Calculated properties

## monolayer AgInP2Se6 in the CuInP2S6 structure, relaxed from a polar start, dipole pointing down
GGA-PBEsol results
remark: the same calculation in r2SCAN+rVV10 missed its lab check; it has no polar well
height of the mobile cation above the layer's middle: -0.002 Å